Calculated properties

Na4CuPt3O8 (space group C2/m)
functional: DFT (r2SCAN)
distance to the next valence band of its spin: 0.01 eV

monoclinic Au₂PdF₈ (space group C2/m, monoclinic)
functional: r²SCAN+rVV10
sizes of spin moments (with spin-orbit coupling, Au): 0.30 μB

Cs3U3SnS8 (space group R-3m)
functional: r²SCAN+rVV10
net magnetic moment: 0.47 μB/atom

hexagonal SnTi₄PN₂ (space group P-6m2, hexagonal)
functional: DFT (r2SCAN)
shear modulus: 100 GPa
Young's modulus: 252 GPa
Poisson ratio: 0.26
density: 5.78 g/cm³
hydrostatic bulk modulus: 174 GPa
universal anisotropy index: 0.16